DFT results

Task: estimate the Stillinger-Weber (force field) result for CdZn₄SSe₄ (space group I-4m2, tetragonal).
Answer: lowest optical phonon frequency at Γ (imaginary shown as negative) 56.55 1/cm

Task: estimate the PET-OMat-S (machine-learned potential) result for BaCu2In (space group R-3m).
Answer: lowest optical phonon frequency at Γ (imaginary shown as negative) 46.07 1/cm

Q: What does PBEsol give for LaAuO₃ (space group P2₁/m, monoclinic)?
A: The lowest optical phonon frequency at Γ (imaginary shown as negative) is 99.29 1/cm.

Task: estimate the PET-OMat-S (machine-learned potential) result for Sc₃MnC₃ (space group Cmcm, orthorhombic).
Answer: lowest optical phonon frequency at Γ (imaginary shown as negative) 137.0 1/cm

Task: estimate the MACE-MPA-0 (machine-learned potential) result for LiVTiSe4 (space group Cm).
Answer: lowest optical phonon frequency at Γ (imaginary shown as negative) 73.82 1/cm

Q: What does PET-MAD-S 1.6 (machine-learned potential) give for Ag₃Cu₇ (space group P4/mmm, tetragonal)?
A: The lowest optical phonon frequency at Γ (imaginary shown as negative) is 52.74 1/cm.

Q: What does PBEsol give for CaMnF₆ (space group C2/m, monoclinic)?
A: The lowest optical phonon frequency at Γ (imaginary shown as negative) is -27.31 1/cm.

Q: What does PBEsol give for MgAg₂GeS₄ (space group I-4, tetragonal)?
A: The lowest optical phonon frequency at Γ (imaginary shown as negative) is 30.47 1/cm.

Q: What does EAM (force field) give for Fe₄Pt₅Ni (space group P4/mmm, tetragonal)?
A: The lowest optical phonon frequency at Γ (imaginary shown as negative) is 41.11 1/cm.

Q: What does MACE-MPA-0+D3(BJ) (machine-learned potential) give for VCdI₄ (space group C2/m, monoclinic)?
A: The lowest optical phonon frequency at Γ (imaginary shown as negative) is 49.86 1/cm.

Task: estimate the PET-OMat-S (machine-learned potential) result for Sc₃RhGaAl₂Sn₂ (space group Amm2, orthorhombic).
Answer: lowest optical phonon frequency at Γ (imaginary shown as negative) 92.03 1/cm

Q: What does MACE-MPA-0 (machine-learned potential) give for NiAu4 (space group I4/m)?
A: The lowest optical phonon frequency at Γ (imaginary shown as negative) is 58.16 1/cm.

Q: What does PBEsol give for Ta₆WMo₅ (space group Immm, orthorhombic)?
A: The lowest optical phonon frequency at Γ (imaginary shown as negative) is 116.5 1/cm.

Task: estimate the PET-OMat-S (machine-learned potential) result for KLiZnTe2 (space group I-4m2).
Answer: lowest optical phonon frequency at Γ (imaginary shown as negative) 60.13 1/cm

Q: What does PBEsol give for YAlCO (space group R-3m)?
A: The lowest optical phonon frequency at Γ (imaginary shown as negative) is 105.8 1/cm.

Q: What does PBEsol give for Zr2Ni2Au (space group P4/mbm)?
A: The lowest optical phonon frequency at Γ (imaginary shown as negative) is 72.11 1/cm.

Task: estimate the PET-MAD-S 1.6 (machine-learned potential) result for Ta₄NbW₅ (space group P4/mmm, tetragonal).
Answer: lowest optical phonon frequency at Γ (imaginary shown as negative) 39.78 1/cm

Task: estimate the PBEsol result for MgY4Te5 (space group I4/m).
Answer: lowest optical phonon frequency at Γ (imaginary shown as negative) 16.26 1/cm

Task: estimate the PBEsol result for CoPt2Ni3 (space group P-3m1).
Answer: lowest optical phonon frequency at Γ (imaginary shown as negative) 57.03 1/cm

Task: estimate the PBEsol result for Ba₅Ga₂Bi₅ (space group C2/m, monoclinic).
Answer: lowest optical phonon frequency at Γ (imaginary shown as negative) 33.57 1/cm

Task: estimate the PET-MAD-S 1.6 (machine-learned potential) result for La₄AgZn₂Al (space group R-3m, rhombohedral).
Answer: lowest optical phonon frequency at Γ (imaginary shown as negative) 50.04 1/cm

Task: estimate the SevenNet-0 (machine-learned potential) result for Cs₂AuCdO (space group P2₁/m, monoclinic) (remark: doubtful: it relaxed to a cell whose proportions differ from the given one's by over 8%).
Answer: lowest optical phonon frequency at Γ (imaginary shown as negative) 26.53 1/cm

Q: What does MACE-MPA-0 (machine-learned potential) give for YZrBi (space group P4/nmm, tetragonal)?
A: The lowest optical phonon frequency at Γ (imaginary shown as negative) is 58.65 1/cm.

Q: What does PBEsol give for WMo₂Cr (space group F-43m, cubic)?
A: The lowest optical phonon frequency at Γ (imaginary shown as negative) is 184.9 1/cm.

Task: estimate the PBEsol result for Zr₅Ru (space group C2/m, monoclinic).
Answer: lowest optical phonon frequency at Γ (imaginary shown as negative) 86.61 1/cm

Q: What does PBEsol give for TaRh₂Zn (space group I4/mmm, tetragonal)?
A: The lowest optical phonon frequency at Γ (imaginary shown as negative) is 133.7 1/cm.

Q: What does PBEsol give for ScIn₂AlN₄ (space group R3m, rhombohedral)?
A: The lowest optical phonon frequency at Γ (imaginary shown as negative) is 103.3 1/cm.

Task: estimate the PBEsol result for Ba2NiCu (space group R3m).
Answer: lowest optical phonon frequency at Γ (imaginary shown as negative) 48.64 1/cm

Q: What does EAM (force field) give for Au₄Ag₃ (space group Immm, orthorhombic)?
A: The lowest optical phonon frequency at Γ (imaginary shown as negative) is 34.30 1/cm.

Task: estimate the PBEsol result for Sc₂HfP₂ (space group P4/mbm, tetragonal).
Answer: lowest optical phonon frequency at Γ (imaginary shown as negative) 107.6 1/cm

Q: What does PET-OMat-S (machine-learned potential) give for Sc₄AsSe₃ (space group I4/mmm, tetragonal)?
A: The lowest optical phonon frequency at Γ (imaginary shown as negative) is 64.35 1/cm.

Q: What does SevenNet-l3i5 (machine-learned potential) give for Ca₅Mg (space group P4/mmm, tetragonal) (remark: doubtful: it relaxed to a cell whose proportions differ from the given one's by over 8%)?
A: The lowest optical phonon frequency at Γ (imaginary shown as negative) is 52.03 1/cm.